First-principles data

1. CoIn (Pm3̄m): PET-OMat-S (machine-learned potential) shear modulus (VRH average) 45.34 GPa, E_VRH 120.9 GPa, stiffness matrix element C11 151.0 GPa, stiffness matrix element C12 106.4 GPa, stiffness matrix element C44 72.58 GPa, VRH Poisson's ratio 0.334